{"compound": "a C dangling bond (backed by three Si) with added NH2 near the interface of SiO2 on the polar faces of 4H-SiC", "system": "1.0 Å into the 4H-SiC from interface 2, the C face, (000-1), of 4H-SiC against SiO2", "method": "HISS", "remark": "one site in one model; the site was built around H, so may be tight; a lower structure may be missing; its depth differs with its charge; not checked against measurements", "Eb (positive if bound) relative to an isolated NH2 radical at fixed charge +1 [eV]": 3.33, "Eb (positive if bound) relative to an isolated NH2 radical at fixed charge 0 [eV]": 2.41, "binding energy (positive if bound) relative to a free NH2 radical (Fermi level at the VBM of 4H-SiC) [eV]": 3.17, "binding energy (positive if bound) relative to a free NH2 radical (Fermi level at mid-gap of 4H-SiC) [eV]": 2.41, "binding energy (positive if bound) relative to a free NH2 radical (Fermi level at the CBM of 4H-SiC) [eV]": 0.93}